{"compound": "ordered Cd0.25Zn0.75S0.75Se0.25", "space_group": "P3m1", "method": "DFT-HSE06", "calculated maximum gap around the Fermi energy [eV]": 1.773, "calculated HOMO-LUMO gap [eV]": 1.773}
{"compound": "YVO4", "space_group": "I41/amd", "system": "Ge substituting for V, 1 in 6", "method": "DFT-r2SCAN", "substitution energy E_sub [eV]": 5.57}